First-principles data

Task: estimate the r2SCAN+rVV10 result for C11H9Br3Cu2N2O2 (P-1).
Answer: n(N 2p) per atom summed over filled states 3.6, mean energy of the filled nitrogen 2p states measured from the valence band edge -5.33 eV, n(H 1s) per atom summed over filled states 0.7, mean energy of the filled hydrogen 1s states measured from the valence band edge -6.25 eV, n(Cu 3d) per atom summed over filled states 9.3 and mean energy of the filled copper 3d states measured from the valence band edge -2.29 eV

Task: estimate the r2SCAN meta-GGA result for La12Co6Al (Im-3).
Answer: n(Al 3p) per atom summed over filled states 2.2 and occupied Al 3p band centre relative to EF -1.11 eV

Task: estimate the r2SCAN+U result for Cs2MnV2O6Br2 (Cmm2).
Answer: n(Cs 5p) per atom summed over filled states 6.0, mean energy of the filled cesium 5p states measured from the valence band edge -6.83 eV, n(Mn 3d) per atom summed over filled states 5.1, mean energy of the filled manganese 3d states measured from the valence band edge -2.56 eV, n(V 3d) per atom summed over filled states 2.9 and mean energy of the filled vanadium 3d states measured from the valence band edge -4.17 eV

Task: estimate the r2SCAN meta-GGA result for V8Ga (Fmmm).
Answer: n(V 3d) per atom summed over filled states 4.0, occupied V 3d band centre relative to EF -1.56 eV, n(Ga 4s) per atom summed over filled states 1.2, occupied Ga 4s band centre relative to EF -7.31 eV, n(Ga 4p) per atom summed over filled states 2.8 and occupied Ga 4p band centre relative to EF -2.98 eV

Q: What does r2SCAN+U give for Li2FeGaO4 (P2/m)?
A: The n(Fe 3d) per atom summed over filled states is 5.6, the mean energy of the filled iron 3d states measured from the valence band edge is -5.78 eV, the n(Ga 4s) per atom summed over filled states is 0.5, the mean energy of the filled gallium 4s states measured from the valence band edge is -5.94 eV, the n(Ga 4p) per atom summed over filled states is 0.7 and the mean energy of the filled gallium 4p states measured from the valence band edge is -4.12 eV.

Task: estimate the r2SCAN meta-GGA result for ScNiRuAl (F-43m).
Answer: n(Sc 3d) per atom summed over filled states 1.9, occupied Sc 3d band centre relative to EF -2.62 eV, n(Ni 3d) per atom summed over filled states 8.8, occupied Ni 3d band centre relative to EF -2.33 eV, n(Ru 4d) per atom summed over filled states 7.6 and occupied Ru 4d band centre relative to EF -2.32 eV

Task: estimate the r2SCAN+U result for Sr4ScV3O12 (I4/mmm).
Answer: n(Sc 3d) per atom summed over filled states 1.3, mean energy of the filled scandium 3d states measured from the valence band edge -4.22 eV, n(V 3d) per atom summed over filled states 2.9, mean energy of the filled vanadium 3d states measured from the valence band edge -4.29 eV, n(O 2p) per atom summed over filled states 5.0 and mean energy of the filled oxygen 2p states measured from the valence band edge -3.54 eV

Q: What does r2SCAN+rVV10 give for SrPbSn2Cl8 (P-1)?
A: The n(Pb 6s) per atom summed over filled states is 2.0, the mean energy of the filled lead 6s states measured from the valence band edge is -6.42 eV, the n(Pb 6p) per atom summed over filled states is 1.2, the n(Sn 5s) per atom summed over filled states is 1.9, the mean energy of the filled tin 5s states measured from the valence band edge is -4.20 eV and the n(Sn 5p) per atom summed over filled states is 1.4.